formula	symmetry	system	experimental value	method	remark	vacuum work function [eV]
molybdenum disilicide	-	(001) thin film, about 8 Å thick, with As for the outermost Si	-	LDA	-	4.92
TaNb2C3	Immm	(010) surface, 4.5 Å film	-	r²SCAN	-	3.22
(111) GdPt3 surface	Pm-3m	7.1 Å film	-	PBEsol	-	4.45
GeSb2SeTe3	R3m	sheet, 2 layers	-	LDA	doubtful	4.27
SnSTe	-	freestanding sheet	-	PBEsol	-	4.88
(11-20) B3As2Sb surface	P3m1	5.2 Å film	-	WC	-	5.11
(010) NbMo surface	Cmmm	13.8 Å film	-	AM05	-	4.09
TiSSe	P63mc	sheet, 4 layers	-	LDA	-	5.73
zirconium diboride	-	(11-20) thin film, about 9 Å thick, with Nb for the outermost Zr	-	PBE	-	4.77
(111) SrBi3 surface	Pm-3m	5.8 Å film	-	revPBE+D3(BJ)	-	3.36
TiWC	P3m1	(11-20) surface, 4.5 Å film	-	LDA	-	3.47
PdTe2	Pa-3	(111) surface, 7.6 Å film	-	r²SCAN	-	4.94
WGeSi	I4mm	(110) surface, 6.9 Å film	-	PBE	-	4.36
ZrTiSi2	Pmn21	(100) surface, 7.5 Å film	-	WC	-	3.53
RhPb2	I4/mcm	(101) surface, 8.8 Å film	-	optB88-vdW	-	4.12
TiSe	Pnma	(001) surface, 6.3 Å film	-	r²SCAN	-	4.08
(111) TiGa3 surface	Pm-3m	6.8 Å film	-	PBEsol	-	4.52
(001) PdNiGeSi surface	P21	11.1 Å film	-	r²SCAN	-	4.55
(11-20) NiTeSe surface	P3m1	9.3 Å film	-	PBEsol	-	4.81
(110) Mn2PdNi surface	P4/mmm	4.1 Å film	-	vdW-DF-C09	-	4.35
VGe2Sb	R3m	(11-20) surface, 5.4 Å film	-	PBE	-	4.21
MoP	P-6m2	(11-20) surface, 8.0 Å film	-	PBE	-	4.51
ZrTiSiGe	P21/m	(010) surface, 7.4 Å film	-	PBEsol	-	3.76
(100) IrPtGe2 surface	Pmn21	7.3 Å film	-	LDA	-	5.02
(10-10) hafnium nitride surface	P63/mmc	5.5 Å film	HfN (Fm-3m): work function = 3.7 eV	PBE	doubtful	3.87
(101) cupric oxide surface	P42/mmc	10.3 Å film	CuO (C2/c): work function = 5.34 eV (photoelectric threshold of semiconductor, surface possibly not fully clean)	PBE	-	5.48
(010) NiCu5 surface	C2/m	3.6 Å film	-	r²SCAN	-	4.78
(110) full-Heusler LiPd2Ge surface	-	4.2 Å film	-	PBEsol	-	4.07
CoPt	-	(11-20) thin film, about 8 Å thick ({110} on the underlying cubic axes), with Fe for the outermost Co	-	PBE	-	4.74
WGe2	I4/mmm	(100) surface, 8.3 Å film	-	rVV10	-	4.87
(110) Ti2HfCN2 surface	I4/mmm	6.6 Å film	-	PBEsol	-	3.02
VSnS3Se	Cm	freestanding sheet, 2 layers	-	PBE+D3(BJ)	doubtful	5.61